DFT results

compound & space group & case & method & remark & result \\
\hline
KLaSn2O6 & P4/mmm & +3% biaxial strain in the (001) plane & r²SCAN & doubtful & E_strain 22.45 meV atom⁻¹ \\
BaF₄Ni & Cmc2₁ & ε_[100] = -0.75%, uniaxial & GGA-PBEsol & doubtful & m_h* (harmonic average over directions) 9.045 m₀ \\
SnSiO4 & P-3m1 & - & rigid-ion Morse (force field) & - & modulus of rigidity (Hill average) 26.78 GPa; Hill Young's modulus E_H 73.23 GPa; c11 120.9 GPa; c12 64.17 GPa; c13 70.33 GPa; c33 201.4 GPa \\
Y2Ni3Ge3Si2 & Ibam & - & GGA-PBE & - & E_f -0.69 eV/atom \\
ordered Na₀.₅Li₀.₅YS₂ & P1̄ & P1̄ atomic arrangement & r²SCAN & - & E_f -2.13 eV/atom \\
BaCaO₆TaY & F4̄3m & - & WC & - & calculated electronic band gap 3.35 eV \\
ordered Na₀.₅Li₀.₅Se & P6₃/mmc & with the lattice vectors of NaLiS₂ & HSEsol & - & calculated minimum direct band gap 1.550 eV \\
C₂HfN₃Nb₄ & R3m & - & GGA-PBEsol & - & unit cell dimension a 3.133 Å; cell parameter along the c axis 38.50 Å; density 9.379 g/cm^3; average nearest-neighbour interatomic distance 2.200 Å; shortest N–X distance (X in the first shell) 2.180 Å; largest N–ligand distance in the first coordination shell 2.260 Å \\
ordered Si₀.₅Sn₀.₅ & F4̄3m & - & SCAN & - & conduction-band effective mass 0.14 m₀ \\
ordered Ga₀.₅Al₀.₅As & P4̄m2 & - & PET-OMAD-S+D3(BJ) (machine-learned potential) & - & bulk modulus B_0 71 GPa \\
SSeW & P6̄m2 & P6̄m2 atomic arrangement with 30% mixed pairs & DFT-LDA & doubtful: it includes the strain energy of another functional's geometry & total-energy difference E − E(ordered P63mc) 7.377 meV atom⁻¹ \\
CGe₃Ru₄ & R3 & - & HSE & doubtful: the step to a band edge, which was taken from another method's bands, may not hold here & calculated minimum direct band gap 0.690 eV \\
ordered GaP₀.₅As₀.₅ & Pmm2 & - & SevenNet-l3i5 (machine-learned potential) & - & ΔE relative to the Pm ordered structure (56% unlike pairs) -0.740 meV atom⁻¹ \\
ordered W₀.₅Mo₀.₅Se₂ & - & nanosheet, biaxially strained in plane by +4% & Stillinger-Weber (force field) & - & E_strain 41.84 meV atom⁻¹; average in-plane stress (tensile positive) 4.904 N/m \\
ordered Sn₀.₂Si₀.₈ & R3m & biaxial ε_∥ = -2.4%, (0001) plane & GGA-PBEsol & - & relative change in the (0001) interplanar spacing 1.340 % \\
Ge₂SbScTe₅ & P3m1 & - & SCAN & - & calculated minimum direct band gap 0.372 eV \\